First-principles data

Zr2V3Pt (space group P6_3/mmc, no. 194) by r²SCAN -> density of states at the Fermi level with spin-orbit coupling 0.72 per eV per atom, cohesive energy with SOC 5.50 eV per atom